the rocksalt AlN (110) surface (film thickness 11.5 Å) was studied in PET-OMat-S (machine-learned potential), where its E_surf equals 3.12 J/m2.